Calculated properties

cubic strontium titanium trioxide (Pm-3m), Nb on the Sr site (Nb_Sr)
functional: HSE06
distance from the Nb atom to its nearest neighbour, O (charge +3): 1.93 Å
displacement of the Nb atom from the lattice site (charge +3): 0.61 Å
distance from the Nb atom to its nearest neighbour, O (charge +2): 2.01 Å
displacement of the Nb atom from the lattice site (charge +2): 0.85 Å
distance from the Nb atom to its nearest neighbour, O (charge +1): 2.07 Å
displacement of the Nb atom from the lattice site (charge +1): 0.86 Å

Nb substituting for Mo next to O substituting for Se in free-standing single-layer 2H-MoSe2
functional: HSE06
remark: such sites, shapes and spins missed their lab check
distance from the Nb atom to its nearest neighbour, O (charge 0): 2.00 Å
Bader charge of the Nb atom (charge 0): 1.71 e
distance from the O atom to its nearest neighbour, Nb (charge 0): 2.00 Å
Bader charge of the O atom (charge 0): -1.14 e
net spin moment (charge -1): 0.0 μB
distance from the Nb atom to its nearest neighbour, O (charge -1): 2.05 Å